{"compound": "TaWSe3Te", "space_group": "#156", "method": "r²SCAN", "remark": "doubtful", "near-Fermi-level density of states (DOS, window half-width ≈ 0.4 eV) [states/eV per atom]": 0.406}
{"compound": "Heusler MnCo2Ge", "system": "Ni_Co, 25% Ni-doped", "method": "PW91", "near-Fermi-level density of states (DOS, window half-width ≈ 0.4 eV) [states/eV per atom]": 0.549, "total magnetic moment per cell [Bohr magnetons]": 10.05, "maximum atom-resolved spin moment [Bohr magnetons]": 3.117}
{"compound": "La2Sb", "space_group": "I4/mmm", "system": "Bi substituting for Sb, 1 in 10", "method": "PBEsol", "near-Fermi-level density of states (DOS, window half-width ≈ 0.4 eV) [states/eV per atom]": 1.168}
{"compound": "In4AlN2Sb3", "space_group": "#8", "system": "Te_Sb (next to 4 In), on 1 of 9 sublattice sites", "method": "r²SCAN", "near-Fermi-level density of states (DOS, window half-width ≈ 0.4 eV) [states/eV per atom]": 0.212}